DFT results

Crystal; Symmetry; Method; Formation energy per atom [eV per atom]
PuCdRbTe3; Cmcm; r2SCAN+rVV10; -1.16